Simulation summary

ordered La$_{2}$CoSi$_{0.5}$Ge$_{1.5}$ [Cm] by PET-OMat-S (machine-learned potential) -> bulk modulus K 70 GPa
pentatitanium trisilicide [P6$_{3}$/mcm] by r2SCAN -> mean density of states in a window of roughly ±0.4 eV centred on E$_{F}$ 0.639 states/eV per atom